NaMg2VF8 [No. 65]
functional: r²SCAN+U shifted to the HSE06 gap
refractive index at 589 nm (along a): 1.44
refractive index at 589 nm (along b): 1.40
refractive index at 589 nm (along c): 1.45

UNp2O6 [Immm]
functional: r²SCAN shifted to the HSE06 gap
refractive index at 589 nm (along a): 2.86
refractive index at 589 nm (along b): 3.72
refractive index at 589 nm (along c): 4.36

Sc2W3O12 [P2/c]
functional: r²SCAN shifted to the HSE06 gap
refractive index at 589 nm (along b): 2.17
refractive index at 589 nm (at 46° from c): 2.24
refractive index at 589 nm (at 28° from a): 2.29

schafarzikite (FeSb2O4)
functional: r²SCAN+U shifted to the HSE06 gap
refractive index at 589 nm (across c): 2.25
refractive index at 589 nm (along c): 2.28

RbZnNiCl6 [No. 5]
functional: r²SCAN+U+rVV10 shifted to the HSE06 gap
refractive index at 589 nm (at 24° from a): 1.58
refractive index at 589 nm (at 21° from c): 1.77
refractive index at 589 nm (along b): 2.31

La3SbSe6 [No. 36]
functional: r²SCAN+rVV10 shifted to the HSE06 gap
refractive index at 589 nm (along a): 3.10
refractive index at 589 nm (along b): 3.33
refractive index at 589 nm (along c): 4.01

Mn4SiO4(TeO3)Br2 [No. 11]
functional: r²SCAN+U+rVV10 shifted to the HSE06 gap
refractive index at 589 nm (along b): 1.98
refractive index at 589 nm (at 22° from c): 1.99
refractive index at 589 nm (at 18° from a): 2.12

C12H22N4O2 [No. 43]
functional: r²SCAN+rVV10 shifted to the HSE06 gap
refractive index at 589 nm (along a): 1.83
refractive index at 589 nm (along b): 1.55
refractive index at 589 nm (along c): 1.82

AcH2F6 [No. 12]
functional: r²SCAN shifted to the HSE06 gap
refractive index at 589 nm (along b): 1.44
refractive index at 589 nm (at 12° from c): 1.45
refractive index at 589 nm (at 13° from a): 1.67

Sr5O(PO4)3 [No. 176]
functional: r²SCAN shifted to the HSE06 gap
refractive index at 589 nm (across c): 1.65
refractive index at 589 nm (along c): 1.63

PbBe2(PO4)2 [P21/c]
functional: r²SCAN shifted to the HSE06 gap
refractive index at 589 nm (at 14° from c): 1.73
refractive index at 589 nm (along b): 1.74
refractive index at 589 nm (at 14° from a): 1.75

MgMnSi2O6 [No. 61]
functional: r²SCAN+U shifted to the HSE06 gap
refractive index at 589 nm (along a): 1.69
refractive index at 589 nm (along b): 1.70
refractive index at 589 nm (along c): 1.69
experiment: MgMnSi2O6 (kanoite, P21/c): refractive index = 1.717 (at 589 nm, middle principal value, natural, Mn1.02Mg0.88Fe0.10)

SrAu2F8 [No. 58]
functional: r²SCAN shifted to the HSE06 gap
refractive index at 589 nm (along a): 1.46
refractive index at 589 nm (along b): 1.70
refractive index at 589 nm (along c): 1.67

tetragonal spinel FeCr2O4
functional: r²SCAN+U shifted to the HSE06 gap
refractive index at 589 nm (across c): 2.33
refractive index at 589 nm (along c): 2.21
experiment: FeCr2O4 (chromite, Fd-3m): refractive index = 2.16 (at 589 nm, cubic)

NaLiPbCl4 [No. 74]
functional: r²SCAN shifted to the HSE06 gap + spin-orbit coupling
refractive index at 589 nm (along a): 1.88
refractive index at 589 nm (along b): 1.89
refractive index at 589 nm (along c): 1.91

C3H3F3N4 [P21/c]
functional: r²SCAN+rVV10 shifted to the HSE06 gap
refractive index at 589 nm (at 16° from c): 1.45
refractive index at 589 nm (along b): 1.70
refractive index at 589 nm (at 16° from a): 1.70

Sr(SH)2 [P-3m1]
functional: r²SCAN+rVV10 shifted to the HSE06 gap
refractive index at 589 nm (across c): 1.87
refractive index at 589 nm (along c): 1.84

Li3Y3PaS8 [No. 166]
functional: r²SCAN shifted to the HSE06 gap
refractive index at 589 nm (across c): 2.33
refractive index at 589 nm (along c): 2.21

Tl2NbBr6 [No. 14]
functional: r²SCAN+rVV10 shifted to the HSE06 gap
refractive index at 589 nm (at 20° from c): 2.04
refractive index at 589 nm (at 13° from a): 2.25
refractive index at 589 nm (along b): 2.26

K2PdRh2O6 [C2/m]
functional: r²SCAN shifted to the HSE06 gap
refractive index at 589 nm (perpendicular to the ab plane): 2.19
refractive index at 589 nm (along b): 3.10
refractive index at 589 nm (along a): 3.11

LiBiMnF6 [No. 163]
functional: r²SCAN+U shifted to the HSE06 gap
refractive index at 589 nm (across c): 1.65
refractive index at 589 nm (along c): 1.66

YAgPuS4 [No. 74]
functional: r²SCAN+rVV10 shifted to the HSE06 gap
refractive index at 589 nm (along a): 2.86
refractive index at 589 nm (along b): 3.80
refractive index at 589 nm (along c): 3.09

Cu10MgO2(PO4)6 [No. 2]
functional: r²SCAN shifted to the HSE06 gap
refractive index at 589 nm (nearly perpendicular to the ab plane): 1.77
refractive index at 589 nm (at 15° from a): 1.89
refractive index at 589 nm (at 15° from b): 1.92

BaGeO3 [No. 19]
functional: r²SCAN shifted to the HSE06 gap
refractive index at 589 nm (along a): 1.74
refractive index at 589 nm (along b): 1.77
refractive index at 589 nm (along c): 1.77
experiment: BaGeO3 (hexagonal): refractive index = 1.678 (at 589 nm, least principal value), refractive index = 1.726 (at 589 nm, greatest principal value)

In2S5 [C2/c]
functional: r²SCAN+rVV10 shifted to the HSE06 gap
refractive index at 589 nm (along b): 2.66
refractive index at 589 nm (at 49° from a): 2.84
refractive index at 589 nm (at 39° from c): 3.01

Sr2InSbO6 [P21/c]
functional: r²SCAN shifted to the HSE06 gap
refractive index at 589 nm (along b): 1.96
refractive index at 589 nm (perpendicular to the ab plane): 1.96
refractive index at 589 nm (along a): 1.97

C14H24LiP [P-1]
functional: r²SCAN+rVV10 shifted to the HSE06 gap
refractive index at 589 nm (at 47° from a): 1.65
refractive index at 589 nm (at 45° from b): 1.72
refractive index at 589 nm (at 51° from b): 1.74

Li2CaZrS4 [No. 10]
functional: r²SCAN shifted to the HSE06 gap
refractive index at 589 nm (at 49° from a): 2.52
refractive index at 589 nm (at 29° from c): 2.78
refractive index at 589 nm (along b): 2.79

RbAuPaTe3 [Cmcm]
functional: r²SCAN+rVV10 shifted to the HSE06 gap
refractive index at 589 nm (along a): 3.04
refractive index at 589 nm (along b): 2.76
refractive index at 589 nm (along c): 3.19

Ba2GeO4 [No. 11]
functional: r²SCAN shifted to the HSE06 gap
refractive index at 589 nm (along b): 1.80
refractive index at 589 nm (at 45° from a): 1.82
refractive index at 589 nm (at 25° from c): 1.85
experiment: Ba2GeO4 (orthorhombic, Pnma): refractive index = 1.83 (at 589 nm, least principal value)

C2H8Cl3CuN [No. 2]
functional: r²SCAN+rVV10 shifted to the HSE06 gap
refractive index at 589 nm (at 31° from c): 1.64
refractive index at 589 nm (at 5° from a): 1.80
refractive index at 589 nm (at 34° from b): 1.84

Tl3PO4 [No. 173]
functional: r²SCAN shifted to the HSE06 gap
refractive index at 589 nm (across c): 2.15
refractive index at 589 nm (along c): 2.21